r2SCAN on HSE06 geometries run on monoclinic HfO2 (P21/c), Al on Hf's site next to interstitial Li, charge +1, spin 1/2, about C1 symmetry, nucleus: O with 3 Hf at 2.05 to 2.12 Å, 4.93 Å from the atom with the most spin (remark: in a test radical the isotropic part was over 25% off the all-electron value) finished: isotropic ¹⁷O hyperfine constant A_iso = -3.65 MHz, axial component of the ¹⁷O hyperfine tensor, (A∥ − A_iso)/2 = -3.03 MHz